| Formula | Space group | Functional | Volume per atom [Å^3/atom] |
|---|---|---|---|
| orthorhombic ZnMg2O3 | No. 71 | r2SCAN | 9.4 |
| Zn6Ga10Ge9N26 | P3 | r2SCAN | 11.5 |
| trigonal ScZr29In5CBi18 | No. 149 | r2SCAN | 22.9 |
| tetragonal SnMg25Se27 | No. 107 | r2SCAN+rVV10 | 20.8 |